As on the Te site (As<sub>Te</sub>) in WVSe<sub>2</sub>Te<sub>2</sub> (P-6m2, #187) (1 of 8 replaced) was studied in rVV10, where its substitution energy equals 0.5 eV.
Within DFT-PBEsol, Al on the Si site (Al<sub>Si</sub>) in YNi<sub>2</sub>Si<sub>2</sub> (I4/mmm, #139) (1 of 10 replaced) is found to have a substitution energy of 1.0 eV.
Within DFT-PBEsol, Co on the Mn site (Co<sub>Mn</sub>) in MnPd<sub>2</sub> (Pnma, #62) (1 of 8 replaced) is found to have a substitution energy of 1.1 eV.
Within DFT (LDA), As on the P site (As<sub>P</sub>) in CaCd<sub>2</sub>P<sub>2</sub> (P-3m1, #164) (1 of 12 replaced) is found to have a substitution energy of -0.1 eV.